compound; symmetry; system; theory; remark; result
(101) surface of α-cristobalite SiO2 with a single-silanol density of 4.9 nm⁻²; -; "C atom (in C3H9ClSbSeSi; bonded to 3 H and Si; one of 3 alike) of the adsorbed product of the step O-SbCl2* + Se(SiMe3)2 → O-SbCl(Se(SiMe3))* + SiMe3Cl (earlier: SbCl3 binds at O-H and loses Cl as HCl), adsorption density 0.61 nm⁻²"; r2SCAN+rVV10; the product may have lower forms; "bond distance R(C–H) 1.09 Å; bond distance R(C–Si) 1.86 Å; z − z(top heavy atom of the adsorbate-free surface) 4.1 Å"
Al3Zr; Pm-3m; interstitial O next to a vacancy of Zr; r2SCAN + defect scattering theory; not checked against measurements; residual resistivity per atomic percent in the dilute limit 18.4 μΩ cm per at.%
a bilayer of HfSSe (S-Hf-Se from the bottom) on HfSe2 sliding from AbC AbC to AbC BcA stacking; -; sites lettered from the bottom, anions in capitals, strained to a common lattice; rev-vdW-DF2; not checked against measurements; "in-plane lattice constant 3.703 Å; change in the electrostatic potential jump, upper minus lower vacuum -60.1 mV; 2D ferroelectric polarization (half the magnitude of the out-of-plane dipole change per area on switching) 0.266 pC/m"
diamond (carbon); -; substitutional B atom adjacent to the vacancy, spin-polarized, total moment 0 μB at charge state +1 and 1 μB at charge state 0; r2SCAN meta-GGA; such values missed their lab check; "E_rel (q = +1, from the q = 0 geometry) 0.10 eV; S (q = +1, from the q = 0 geometry) 1.2; ħΩ (charge +1, +1/0 configuration coordinate) 86 meV; E_rel (q = 0, from the q = +1 geometry) 0.10 eV; S (q = 0, from the q = +1 geometry) 1.2; ħΩ (charge 0, +1/0 configuration coordinate) 87 meV"
m-hafnium(IV) oxide; -; W incorporated on the Hf sublattice adjacent to a Hf vacancy, spin magnetic moments of 1 and 0 μB in charge states +1 and 0, respectively, metastable in charge state 0; r2SCAN meta-GGA; "one charge is never the lowest (negative U); such values missed their lab check"; "ħΩ (charge +1, +1/0 configuration coordinate) 22 meV; E_rel (q = 0, from the q = +1 geometry) 1.45 eV; S (q = 0, from the q = +1 geometry) 49; ħΩ (charge 0, +1/0 configuration coordinate) 26 meV; full width at half maximum of the emission band at 0 K for electron capture at charge +1 0.50 eV"
H-terminated Si(110) (one H per top Si atom) with 2.4 H per nm² replaced by I; -; removal of one surface atom as SiI(g), 1.25 nm² surface cell; rev-vdW-DF2//r2SCAN+rVV10; "not checked against measurements; an upper bound"; E_removal (easiest site found, any ligands from the surface) 5.25 eV
adsorbate-free Mo (110) facet; -; "C atom (bonded to 3 H and Si; one of 3 alike) of intact adsorbed SiMe3(OH), adsorption density 0.89 nm⁻²"; r2SCAN on r2SCAN+rVV10 geometries; -; "net Bader charge of the carbon atom in the ground state -0.78 e; final-state partial charge on C from Bader analysis, including the charge of the core hole -1.46 e; screening electrons gained by the adsorbate with the core hole (Bader count, which overstates charge transfer) 0.32; range of initial-state C 1s core-level shifts among like atoms (max − min) 0.22 eV"
hexagonal boron nitride; -; O incorporated on the N sublattice adjacent to O incorporated on the N sublattice, at the measured lattice, charge +1, spin 1/2, about Cs symmetry, nucleus: N with 3 B at 1.45 Å, 3.9 Å from the atom with the most spin, mean of 2 alike; r2SCAN on HSE06 geometries; in a test radical the isotropic part was over 25% off the all-electron value; "isotropic hyperfine parameter A_iso of ¹⁴N 0.64 MHz; axial part b of the ¹⁴N hyperfine interaction (A∥ = a_iso + 2b) 0.17 MHz"
4H-carborundum; -; N incorporated on the C sublattice adjacent to a Si-on-C antisite, 4H polytype, charge -1, on the C site with 4 Si at 1.89 Å and the C site with 4 Si at 1.88 to 1.90 Å, atom: N with 4 Si at 1.78 to 2.14 Å, part of the defect; r2SCAN ΔSCF; such values missed their lab check; "N 1s XPS chemical shift vs. N on the C site (q = +1) -2.35 eV; N 1s initial-state CLS vs. N_C (q = +1) -2.10 eV; final-state screening term in ΔEB(N 1s) relative to N_C(q = +1) -0.25 eV"
Ru(0001), with a full layer of H in fcc hollows; -; band of the up-and-down vibration of H bonded to three Ru (16 modes per cell), cell area 1.0 nm²; r2SCAN+rVV10; not checked against measurements; infrared intensity per cell for polarization perpendicular to the surface 2.3 km/mol
indium mononitride (InN); -; La incorporated on the In sublattice, neutral defects, 1 × 10²⁰ cm⁻³, directionally averaged; HSE06 (partly with r2SCAN force constants) + T-matrix and Boltzmann transport; the same calculation in r2SCAN missed its lab check; "reduction in lattice thermal conductivity at room temperature 42 %; excess thermal resistivity at room temperature 5.5 m K/kW"
amorphous oxide with a metal composition of In:Ga:Zn = 5:1:3; -; "In atom (with a share of the trapped electrons; neighbours O at 2.08, 2.10, 2.14 and 2.25 Å; nearest metal In at 2.84 Å; 4.87 Å from the defect) at interstitial H (charge -1; as a hydroxyl; nearest metals In at 2.5 Å, In at 2.5 Å, Zn at 2.5 Å, In at 2.6 Å and In at 2.7 Å)"; r2SCAN ΔSCF; "not checked against measurements; a learned potential made the glass; it may ionize in a larger cell; metals trap two of the electrons, and in HSE06 such forms are almost never as stable as charge +1; includes a lasting rearrangement of the glass; without the cell's charged background, about 0.2 eV higher per unit of positive charge"; ΔEB(In 3d) with respect to the pristine-film In average -0.82 eV
lone W adatom on the Pt-alloyed Al(111) surface, with Pt in 25% of top-layer sites; -; -; r2SCAN+rVV10; "this method missed its lab check on metal adatoms; the adatom is metastable, as it's lower once it enters or rearranges the surface; the added element's arrangement is assumed"; Ead, free-atom reference (negative for exothermic adsorption) -3.448 eV
sapphire (aluminum(III) oxide); -; Pt incorporated on the Al sublattice, +2 charge state, S = 1/2, symmetry close to C1; DD-PBE0 on HSE06 geometries; -; "total aluminum spin population 0.00 electrons; total oxygen spin population 0.62 electrons; total platinum spin population 0.38 electrons"
TiN(100) with one Ti at 0.2 Å depth replaced by Ru; -; -; rev-vdW-DF2; -; "h_Ru above the clean-surface top atomic plane -0.13 Å; off-center displacement of Ru 0.04 Å; distance from the ruthenium atom to its nearest nitrogen neighbor 2.13 Å; distance from the ruthenium atom to its nearest titanium neighbor 2.89 Å; Bader charge on Ru 0.69 e; max. host atom displacement 0.13 Å"
initially unpassivated NiAl(110) with oxygen adsorbed to an areal density of 26.0 atoms/nm²; -; 0.92 nm² surface cell; r2SCAN+rVV10; a rebuilt layer, which a real surface needn't reach; post-modification mean Bader charge of surface Ni bound to 1 added O -0.02 e